Computed values

CaNi4O8 [R-3m], -2.4% biaxial strain in the (0001) plane by GGA-PBE => net magnetic moment μ 0.1 μB/atom
NbMnSi [P-62m], -3% biaxial strain parallel to (0001) by GGA-PBEsol => cell length a 6.175 Å, c-axis lattice parameter 3.604 Å, crystal density 7.366 g/cm3, avg. NN distance r_NN 2.432 Å, shortest Nb–neighbor distance in the first coordination shell 2.583 Å, largest Nb–ligand distance in the first coordination shell 2.884 Å; vs observed: unstrained NbMnSi (Fe2P type, P-62m): a = 6.416, c = 3.553 Å (293 K)
PbB2GeO6 [R-3], -1.5% biaxial strain parallel to (0001) by HSE06@PBE => computed smallest direct gap 5.867 eV
ordered Ta0.5Nb0.5C [R-3m], +0.75% biaxial strain parallel to (0001) by PET-MAD-S 1.6 (machine-learned potential) => volume per atom 11 Å³ per atom
Sn2GeSeTe2 [P-3m1] by HSE03 => computed smallest direct gap 0.223 eV
ordered PbHf0.5Zr0.5O3 [P4/mmm], using the Pb2HfTiO6 cell parameters by r2SCAN+rVV10 => electron effective mass 0.27 m_0
HfSiC2 [P3m1] by r²SCAN => E_form 0.3 eV/atom
ordered Ta0.5Nb0.5As0.5P0.5 [Imm2] by PET-OMat-S (machine-learned potential) => volume per atom 17 Å³ per atom
Al3Sb2As [P3m1] by PBE0@PBE => computed smallest direct gap 1.594 eV
CsK2CoF5 [P4/mbm] by r²SCAN => largest on-site spin moment 2.700 Bohr magnetons
TiSiC2 [P6_3mc], ordered P3m1 structure with 50% unlike-atom pairs by GGA-PBE => volume per atom 12 Å³ per atom
Sr2HfTiO6 [Amm2] by MACE-MPA-0 (machine-learned potential) => Hill shear modulus 78.71 GPa, VRH Young's modulus 197.5 GPa, VRH Poisson's ratio 0.255, polycrystalline P-wave velocity 6.237 km/s, transverse wave speed c_T in a polycrystalline solid 3.578 km/s, Debye temperature Θ_D from the average sound velocity 497.7 K
Fe7Co4Ni3 [P4/mmm] by GGA-PBEsol => electronic DOS in a window of about ±0.4 eV centered on the Fermi energy 1.055 states/eV per atom, spin polarization around the Fermi energy -68.15 %, largest on-site spin moment 2.721 Bohr magnetons
Pb7S4Se3 [R3m] by SCAN (remark: doubtful: it includes the strain energy of another functional's geometry) => E − E(R-3m order, 29% unlike pairs) -0.068 meV/atom
RuNi2Sn [Fm-3m] by PW91 => electronic DOS in a window of about ±0.2 eV centered on the Fermi energy 1.195 states/eV per atom, mean magnitude of the group velocity on the Fermi surface 1.592 10⁵ m/s
Heusler Co2MnGa [Fm-3m] by LDA => elastic stiffness c12 212.7 GPa, elastic stiffness c44 166.9 GPa, largest on-site spin moment 2.489 Bohr magnetons, VRH Poisson's ratio 0.321, polycrystalline P-wave velocity 6.339 km/s, transverse wave speed c_T in a polycrystalline solid 3.257 km/s; vs observed: ordered moment = 3 μB (L21, for Mn)